Crystal; Case; Functional; Remark; Result
ligand-exchange equilibrium [Hf(OH)4(H2O)2] + C8H6O4 ⇌ [Hf(C8H4O4)(OH)2(H2O)3] + H2O in water; ligand, in any protonation state: phthalate; r²SCAN-D4/SMD//B3LYP-D4 with 12 explicit outer waters; not checked against measurements, and ωB97M-V/SMD's mean absolute error on binding constants is 2.5 log units; log10 of the equilibrium constant at 25 °C 5.5
α-cristobalite SiO2(101) surface with 4.9 single silanol groups per nm²; band of the Si-O stretch of OH bonded to Si (one mode per cell) at the reacting site after the step O-HfCl(OH)2* + H2O → O-Hf(OH)3* + HCl (earlier: HfCl4 binds at O-H and loses Cl as HCl, then H2O replaces the grafted group's Cl with OH, releasing HCl (twice)), supercell cross-section 1.6 nm²; GGA-PBEsol; "not checked against measurements; the product may have lower forms; rough, from few k-points"; infrared intensity (per cell, summed over both in-plane directions) 130 km/mol